[r2SCAN+rVV10] Sc3AsTe [P21/m, no. 11]: width of the hyperbolic range of photon energy = 0.00 eV, chroma C* = 7, lightness L* = 65, redness a* = 5, yellowness b* = 5, least plasma energy over polarisations = 1.62 eV
[r²SCAN] hexagonal FeGe: width of the hyperbolic range of photon energy = 0.00 eV, chroma C* = 2, lightness L* = 77, redness a* = -1, yellowness b* = 2, least plasma energy over polarisations = 2.14 eV
[r²SCAN] Zr3NbC4 [R-3m]: width of the hyperbolic range of photon energy = 0.00 eV, chroma C* = 0.0, lightness L* = 70, redness a* = 0.00, yellowness b* = 0.0, least plasma energy over polarisations = 4.08 eV
[r2SCAN+rVV10] Zr5Sn3Si [P63/mcm, no. 193]: width of the hyperbolic range of photon energy = 0.00 eV, chroma C* = 5, lightness L* = 76, redness a* = 1, yellowness b* = 5, least plasma energy over polarisations = 2.17 eV